Computed values

## Sc(BH4)H2 [P-3]
PBE results
mean atomic volume: 8.9 Å³ per atom